Simulation summary

MnPt₆Ni₅ in P2/m / PBEsol+DMFT / maximum long-time d-shell magnetic moment in the paramagnetic phase 3.526 μ_B / max. instantaneous d moment 3.698 μ_B
SrYAgSTe₂ in Cmcm / DFT (PBEsol) / lowest zone-center optical phonon frequency (negative if imaginary) 50.10 cm^-1
SrLaTi₂O₆ in Pmn2₁ / DFT (r2SCAN) / average DOS within approximately ±0.4 eV of the Fermi level 0.295 states/eV per atom
ZnSiO₃ (zinc metasilicate) in Pnc2, (010) surface plane, 7.2 Å film / HISS / E_vac − E_VBM 8.41 eV
MoAl in P4/nmm, (100) surface plane, 9.6 Å film / HSEsol (remark: doubtful: it includes the strain energy of another functional's geometry) / γ_surf 2.95 J/m²
Ti₂Pt₂SSe₇ in P3m1, neutral sulfur-on-selenium antisite (site 4 of 7), 36-atom cell, from the pure elements / optB88-vdW (remark: doubtful: it includes the strain energy of another functional's geometry) / defect formation enthalpy ΔH_f -0.38 eV
KAs₂ in C2/m / MACE-MPA-0 (machine-learned potential) / V/N 29.2 Å³/atom
Ti₂MoC₂Si in P3m1, substitutional germanium impurity at the silicon site (6-fold site), 1 in 8 / DFT (r2SCAN) / average DOS within approximately ±0.4 eV of the Fermi level 0.392 states/eV per atom
Ti₃C₂Si in P6₃/mmc, substitutional beryllium impurity at the silicon site, 1 in 8 / DFT (r2SCAN) / length of lattice vector a 3.066 Å / length of lattice vector c 17.68 Å / mean dopant-site bond length (CN = 6) 2.692 Å / lattice volume change on a per-atom basis -0.110 %
BaCaZn₂Ge₂ in P3̄m1, (112̄0) surface plane, 4.3 Å film / DFT (PBEsol) (remark: doubtful: the average over energy may be far from the value at the Fermi level itself, and can even change the other way) / average DOS within approximately ±0.2 eV of the Fermi level 0.319 states/eV per atom
NiAg₈ in I4/mmm, substitutional gold impurity at the silver site (next to 10 Ag and 2 Ni), 1 in 24 / PET-OMAD-S (machine-learned potential) / substitution energy E_sub -0.21 eV
CoI2O6 in P21, S substituting for O (site 1 of 6), 1 in 24 / r2SCAN+rVV10 (remark: doubtful: it includes the strain energy of another functional's geometry) / substitution energy E_sub 2.39 eV
TiAl3-type Pd3In in I4/mmm, Cd substituting for In, 1 in 8 / hybrid DFT (HSE06) / substitution energy E_sub 0.92 eV
rock-salt ytterbium phosphide, neutral vacancy on the ytterbium sublattice, 32-atom cell, Yb-rich / DFT (PBEsol) / defect formation enthalpy ΔH_f 6.03 eV
In₄Ga₃AlSe₈ in P4̄2m, neutral vacancy on the selenium sublattice (next to 1 Al and 1 Ga), 32-atom cell, from the pure elements / OFR2 (remark: doubtful: it includes the strain energy of another functional's geometry) / defect formation enthalpy ΔH_f 2.47 eV
YGaN₂ in P3m1, (112̄0) surface plane, 7.0 Å film / TM / γ_surf 0.94 J/m²
MgCdSSe in P4/mmm, (110) surface plane, 16.3 Å film / DFT-LDA (remark: doubtful: it includes the strain energy of another functional's geometry) / γ_surf 0.39 J/m²
V4Pt5Au in P4/mmm / vdW-DF3-opt2 / average DOS within approximately ±0.2 eV of the Fermi level 0.711 states/eV per atom
Mg₂SnGe₃O₆ in Cm / DFT (PBEsol) / E_form -1.57 eV atom⁻¹
Sc₈C₂BiPb₃ in Amm2 / DFT (r2SCAN) / V/N 21.7 Å³/atom
K₂MnCl₆ (potassium hexachloromanganate(IV)) in Fm3̄m, substitutional selenium impurity at the chlorine site, 1 in 24 / MACE-MPA-0 (machine-learned potential) / substitution energy E_sub 2.01 eV
Fr₂Ni₃Te₄ in Fmmm / hybrid DFT (HSE06) / calculated E_g (direct) 1.876 eV / directionally averaged hole effective mass (harmonic mean) 0.604 mₑ
ordered Hf₀.₁₂₅Zr₀.₈₇₅N in P6̄m2, substitutional oxygen impurity at the nitrogen site (site 1 of 4), 4.17% O / DFT-LDA / average DOS within approximately ±0.4 eV of the Fermi level 0.283 states/eV per atom
InGa₃Te₂S₂ in Pm / DFT (r2SCAN) (remark: doubtful: it includes the strain energy of another functional's geometry) / energy of mixing ΔE_mix (reference states: Ga₂TeS and In₂TeS, both in space group R3m) 45.65 meV atom⁻¹
Mg₄ZrTi₃O₁₂ in P1̄ / MACE-MPA-0 (machine-learned potential) / bulk elastic modulus 176 GPa
Cu₂C₃S₃ in P1̄, substitutional rhodium impurity at the sulfur site (site 1 of 3), 1 in 12 / DFT (PBEsol) / substitution energy E_sub 2.83 eV
BaAg₂SiS₃Se in Cm, substitutional arsenic impurity at the selenium site, 1 in 4 / hybrid DFT (HSE06) / calculated widest gap in the density of states around E_F 1.518 eV / calculated highest occupied to lowest unoccupied eigenvalue gap 0.000 eV
YHfPt₄Ga₂ in P6̄m2 / r2SCAN+SOC / average DOS within approximately ±0.2 eV of the Fermi level 0.458 states/eV per atom
LaAg₂Al₂ in P4/nmm, (100) surface plane, 6.6 Å film / hybrid DFT (HSE06) / average DOS within approximately ±0.2 eV of the Fermi level 0.608 states/eV per atom
Zr₄NbPd₃, (110) thin film, about 7 Å thick, with Pt for the outermost Pd / HISS+SOC / calculated energy gap 0.00 eV
GaAlSeS in P3̄m1 / rVV10 / V/N 24.0 Å³/atom
La₅Ir₂Zn₅ in C2/m / DFT (PBEsol) / Debye temperature Θ_D from the average sound velocity 147.1 K